[LDA+U] KNa2VO4 (I-42m, #121), at 7.5 GPa: calculated band-gap energy = 4.02 eV
[HSE06] InAl5As3P3 (P3m1, #156): calculated smallest direct gap = 2.046 eV, direction-averaged hole mass m_h (harmonic mean) = 0.314 mₑ
[r2SCAN+rVV10] CsRb2InBr3Cl (Pm, #6): volume = 39.5 Å³ per atom
[PBEsol] InGaS2Te (Cc, #9): electron band mass = 0.22 mₑ
[r²SCAN] Sr2HgO2Cl2 (C2/m, #12), +0.5% (001) biaxial strain: lowest ω_opt(Γ) (< 0 if imaginary) = 36.78 cm-1, relative permittivity ε_r (electronic contribution, averaged over directions) = 3.309, zero-frequency electronic refractive index (directional average) = 1.819
[PBEsol] AuAgS4 (P2/c) (remark: doubtful: the gap is so narrow that the bands may be inverted): direction-averaged hole mass m_h (harmonic mean) = 0.502 mₑ
[LDA] VCr2 (I4/mmm, #139): volume = 11.3 Å³ per atom
[PET-OMat-S (machine-learned potential)] ScHfZr2 (P4/mmm, #123): K_0 = 77 GPa